Calculated properties

At the r2SCAN meta-GGA level, the (0001) facet of Ge2 Ni3 (R-3m) (6.1 Å film) shows a ⟨dNN⟩ of 2.376 Å, an extent of the slab's atomic coordinates along the surface normal of 4.511 Å and a shortest interatomic distance of 2.346 Å.

According to r2SCAN+rVV10, a sheet of PbSnSe2 (R3m) (4 layers) has a ⟨dNN⟩ of 2.827 Å, a thickness excluding van der Waals radii of 29.25 Å and an average layer-to-layer distance of 7.984 Å.

At the HSE06 hybrid DFT level, the (0 1 0) facet of Ba3 O6 W1 (C2/m) (9.1 Å film) shows a ⟨dNN⟩ of 2.119 Å, an extent of the slab's atomic coordinates along the surface normal of 8.550 Å and a shortest interatomic distance of 1.806 Å.

According to r2SCAN meta-GGA, the (1 0 0) facet of Cu3 Pd1 (I4/mmm) (5.5 Å film) has a ⟨dNN⟩ of 2.542 Å, an extent of the slab's atomic coordinates along the surface normal of 3.784 Å and a shortest interatomic distance of 2.525 Å.

According to r2SCAN meta-GGA, the (1 1 0) facet of C3 Hf3 N2 Nb2 (I4/mmm) (9.0 Å film) has a ⟨dNN⟩ of 2.164 Å, an extent of the slab's atomic coordinates along the surface normal of 7.019 Å and a shortest interatomic distance of 2.037 Å.

According to r2SCAN meta-GGA, the (11-20) facet of Cl6 Mn1 Sn1 Tl2 (R-3) (7.4 Å film) (remark: not the ground state) has a ⟨dNN⟩ of 2.575 Å, an extent of the slab's atomic coordinates along the surface normal of 6.837 Å and a shortest interatomic distance of 2.327 Å.

According to r2SCAN meta-GGA, the (001) surface of MgIrO4 (P21/c) (7.5 Å film) has a ⟨dNN⟩ of 1.902 Å, an extent of the slab's atomic coordinates along the surface normal of 6.683 Å and a shortest interatomic distance of 1.798 Å.

According to HSE06 hybrid DFT, the (1 0 0) facet of Ag1 Cs3 F4 (Immm) (10.1 Å film) has a ⟨dNN⟩ of 2.539 Å, an extent of the slab's atomic coordinates along the surface normal of 8.761 Å and a shortest interatomic distance of 2.328 Å.

According to r2SCAN meta-GGA, the (11-20) facet of B4 Ni1 (R-3m) (5.8 Å film) has a ⟨dNN⟩ of 1.717 Å, an extent of the slab's atomic coordinates along the surface normal of 4.204 Å and a shortest interatomic distance of 1.619 Å.

At the r2SCAN meta-GGA level, the (1 1 0) facet of Ag1 Au1 Mg2 (Fm-3m) (4.6 Å film) shows a ⟨dNN⟩ of 2.776 Å, an extent of the slab's atomic coordinates along the surface normal of 2.514 Å and a shortest interatomic distance of 2.758 Å.

According to r2SCAN meta-GGA, the (1 0 0) facet of N5 Zr4 (I4/m) (14.4 Å film) has a ⟨dNN⟩ of 2.119 Å, an extent of the slab's atomic coordinates along the surface normal of 13.75 Å and a shortest interatomic distance of 1.978 Å.

At the HSE06 hybrid DFT level, the (11-20) facet of ilmenite NiTiO3 (5.0 Å film) (remark: not the ground state) shows a ⟨dNN⟩ of 1.860 Å, an extent of the slab's atomic coordinates along the surface normal of 4.258 Å and a shortest interatomic distance of 1.704 Å.